Computed values

Y3ScO6 [Ia-3]
functional: r2SCAN meta-GGA
highest polar longitudinal frequency: 634 cm-1